Computed values

brownmillerite Sr<sub>2</sub>In<sub>2</sub>O<sub>5</sub> by PBEsol → shear modulus 43 GPa, Young's modulus 113 GPa
eta-diiron carbide by r2SCAN+rVV10 → density 7.29 g/cm³, energy above competing phases 182 meV/atom, cohesive energy 5.67 eV/atom, states at Fermi level 0.54 per eV per atom [experiment: Fe2C (phase not stated): density 7.16 g/cm³ (X-ray density)]
orthorhombic Tm<sub>2</sub>CdPb<sub>3</sub> [Cmmm], (010) slab by r²SCAN → work function 3.59 eV
tetragonal Mg<sub>2</sub>SnSiP<sub>4</sub> [I-4] by perturbation theory (r2SCAN) → electronic permittivity, as AMSET was given it 8.0
CdI2-type hafnium disulphide by phonons at Γ and the response to a field (r2SCAN+rVV10) → static permittivity, as AMSET was given it 25.3, polar phonon's effective energy 39 meV
orthorhombic Ni<sub>2</sub>InGe [Pmmn] by r²SCAN → calculated band gap 0.00 eV
orthorhombic NdCrB<sub>4</sub> [Pbam], (211) slab by r²SCAN → surface energy 2.28 J/m²
BiSc3S6 [P21/m] by r2SCAN+rVV10 → net moment 0.00 μB per atom
orthorhombic Nb<sub>6</sub>AlC<sub>4</sub> [Cmcm] by r²SCAN → energy of formation -0.61 eV per atom
monoclinic Ti<sub>6</sub>ON<sub>5</sub> [C2/m], wavelength: 633, thickness: 10 by r²SCAN → least plasma energy over polarisations 4.03 eV, ratio of the second-greatest to the greatest of the three principal plasma energies 0.97, reflectance at 633 nm 80 %, plasmonic quality −ε1/ε2 at 633 nm 2.00, lightness L* 89, redness a* -1
tetragonal AgBSe<sub>2</sub> [I-42d] by r2SCAN+rVV10 with the gap of HSE06, with independent particles → highest principal refractive index at 1550 nm 2.85
orthorhombic MnPd<sub>3</sub>Ge<sub>2</sub> [Pnma], (001) slab by r²SCAN → work function 4.87 eV
tetragonal CaHg<sub>5</sub>In<sub>2</sub> [I4/mmm], (114) slab by r²SCAN → surface energy 0.38 J/m²
triclinic TeSe [P1] by Boltzmann equation in r2SCAN+rVV10 → share of the lattice thermal conductivity that is tunnelling between modes at 300 K by the Boltzmann equation in r2SCAN 4.50 %, ratio of the best direction's lattice thermal conductivity to the worst's at 300 K by the Boltzmann equation in r2SCAN 2.73, lattice thermal conductivity in its worst direction at 300 K by the Boltzmann equation in r2SCAN 0.93 W/(m K), mean width of the phonons, as a share of their frequency, at 300 K by the Boltzmann equation in r2SCAN 2.43 %, mean lattice thermal conductivity at 300 K by the Boltzmann equation in r2SCAN 1.59 W/(m K)
tetragonal LiGdCl<sub>4</sub> [I4<sub>1</sub>/a] by r2SCAN+rVV10 (remark: the magnetic order is undecided) → largest atomic moment 6.97 μB, magnetisation 0.60 T, lead of parallel spins over the best other order 0.0 meV per magnetic atom
orthorhombic CaLaPt<sub>2</sub> [Amm2] by r²SCAN → volume 24.0 Å³ per atom
Ca5Au2N4 [P4/ncc] by HSE06, with r2SCAN's spin-orbit correction → calculated band gap in the photodiode 1.07 eV
Hg2ZnS3 [Cmc21] by r2SCAN+rVV10 → bulk modulus 68 GPa
Cu5O2(AsO4)2 [P-1] by r2SCAN+U → largest atomic moment 0.71 μB, magnetisation 0.00 T, lead of parallel spins over the best other order -20 meV per magnetic atom
YSc2Te4 [C2/m] by r2SCAN+rVV10 → volume 30.4 Å³ per atom
orthorhombic lithium selenogallate (LiGaSe<sub>2</sub>) [Pna2<sub>1</sub>] by DD-RSH-CAM with spin-orbit coupling → calculated band gap 3.81 eV [experiment: band gap 3.34 eV (single crystal, 298 K)]
tetragonal Hf<sub>5</sub>Cu<sub>3</sub> [P4/mmm] by r²SCAN (remark: the magnetic order is undecided) → largest atomic moment 0.18 μB, magnetisation 0.03 T, size of the spin polarisation at Fermi level 4 %, lead of parallel spins over the best other order 1 meV per magnetic atom
Pd5InSe [P4/mmm] by r2SCAN+rVV10 → energy of formation -0.41 eV per atom
tetragonal AgMg<sub>2</sub>InTe<sub>4</sub> [I-42m] by HSE06 with independent particles → electronic permittivity by independent particles on HSE06's bands 6.21, absorption coefficient at 248 nm on HSE06's bands 77.11 per μm